compound, case, method, remark, rise of the Cl (at 8.82 fs) [Å], rise of the Cl (at 18.62 fs) [Å], rise of the Cl (at 27.73 fs) [Å], rise of the Cl (at 39.95 fs) [Å], rise of the Cl (at 53.72 fs) [Å], rise of the Cl (at 69.08 fs) [Å]
reconstructed m-HfO₂(001) (initially bare) with 0.9 per nm² of O→2 Cl substitutions, "recoil ejection of Cl from the surface, 6.837 eV Cl recoil perpendicular to and away from the surface, outermost site, 1 Cl–Hf surface bond, cell area 1.06 nm², 0 K, one run", r2SCAN molecular dynamics, the fragment may still share charge with the slab where its flight was stopped, 0.53, 1.06, 1.50, 2.03, 2.55, 3.07